Computed values

[r²SCAN+rVV10] polar o-phase (Pca21) Hf0.5Zr0.5O2 (101) film with 12 layers of metal ions and vacuum on both sides, 3 H2O adsorbed per side and 1 H⁺ moved to the negative side from the positive side for every 37 Å², alternately stacked Hf and Zr planes, polar direction parallel to c (remark: not checked against measurements): mean cation Bader charge in cation layer 7 (counted from the polarization's positive face) = 2.67 e, mean cation Bader charge in cation layer 8 (counted from the polarization's positive face) = 2.67 e, mean cation Bader charge in cation layer 9 (counted from the polarization's positive face) = 2.67 e, mean cation Bader charge in cation layer 10 (counted from the polarization's positive face) = 2.67 e, mean cation Bader charge in cation layer 11 (counted from the polarization's positive face) = 2.68 e, mean cation Bader charge in cation layer 12 (counted from the polarization's positive face) = 2.66 e